Computed values

| compound | space group | method | bulk modulus [GPa] |
|---|---|---|---|
| GeMoSi | No. 123 | vdW-DF2 | 131 |
| stannite Ag2GeS4Zn | - | PET-MAD-S 1.6 (machine-learned potential) | 60 |
| Ag2HgI4 | No. 111 | PET-OMAD-S (machine-learned potential) | 13 |
| SnTa2 | No. 139 | DFT (r2SCAN) | 177 |
| GePbSi3 | No. 160 | PET-MAD-S 1.6 (machine-learned potential) | 64 |
| Ca2HFCl2 | P-4m2 | SevenNet-l3i5+D3(BJ) (machine-learned potential) | 52 |
| Ag2NbAsO6 | P-1 | DFT-PBEsol | 63 |
| Br2CdCl2Rb2 | No. 139 | hybrid DFT (HSE06) | 18 |
| Cu2GeHgSe2Te2 | No. 42 | DFT-PBEsol | 59 |
| CsLi2AsBr6 | R-3 | PET-MAD-S 1.6 (machine-learned potential) | 14 |
| K3Mg2BiO6 | C2/m | DFT-PBEsol | 87 |
| Ba3Bi2OSr | No. 71 | MACE-MPA-0 (machine-learned potential) | 31 |